{"compound": "molybdenum at the Σ3 (112)[1-10] symmetric tilt grain boundary in fcc rhodium", "system": "one solute atom per 0.71 nm²", "method": "DFT (r2SCAN)", "remark": "not checked against measurements", "surface binding energy of the solute relative to a substitutional site in bulk Rh, negative for binding, at the most stable site on either fracture surface [eV]": -0.20}